Calculated properties

formula, method, remark, result
dissociation of adsorbed CH3C(CH2)NH2 into CH2C(CH2)NH2* and H* on Al-terminated θ-CuAl2(001), rev-vdW-DF2, this method missed its lab check, activation energy from the adsorbed reactant 1.51 eV; ETS − E(gas-phase reactant) -0.31 eV
"O_Si in tetragonal MoSi2(110) (Mo/Si termination, site depth 2.3 Å)", rev-vdW-DF2, this method missed its lab check on pure metals, E_f(O_Si) referenced to H2O(g) − H2(g) and solid Si 3.26 eV; ΔE_seg (this site minus the equivalent site at 4.5 Å depth) -0.27 eV